* gas-phase reaction Ni(CO)3(SMe2) → Ni(CO)3 + Me2S: PBE0-D3(BJ) Ni-S distance to the leaving ligand in the reactant 2.280 Å, total Wiberg-Mayer bond order to the leaving ligand 0.20, relaxed force constant of the bond that breaks 87 N/m, Bader charge on the leaving ligand in the reactant 0.14 e, electronic dissociation energy to unrelaxed fragments 115 kJ/mol